Computed values

crystal, symmetry, system, functional, remark, result, measured
Zn2CdTe3, "P3m1, trigonal", -, DFT (PBE), doubtful, "orientationally averaged electronic relative permittivity εr,∞ 9.174; orientationally averaged refractive index in the long-wavelength limit 3.029", -
willemite-II silicon nitride, -, -, PBE+D3(BJ), -, "orientationally averaged electronic relative permittivity εr,∞ 4.665", Si3N4 (phase not stated): electronic permittivity 4
rhombohedral BaTiO3, R3m, +1.5% biaxial strain in the (0001) plane, DFT-LDA, -, "orientationally averaged electronic relative permittivity εr,∞ 5.421; orientationally averaged refractive index in the long-wavelength limit 2.328; ne − no -0.176", "BaTiO3 (phase not stated): size of the birefringence 0.061 (single crystal, at 546 nm, melt-grown, ferroelectric phase); unstrained BaTiO3 (P4mm): electronic permittivity 5.76 (approximate, square of visible refractive index 2.4), refractive index 2.49 (at 514 nm)"
tungsten disulfide, "P6_3/mmc, hexagonal", -, DFT-LDA, -, "orientationally averaged electronic relative permittivity εr,∞ 11.87", "WS2 (3R, R3m): electronic permittivity 6.8 (along c, from reflectance at 0.83 um, at liquid-nitrogen temperature)"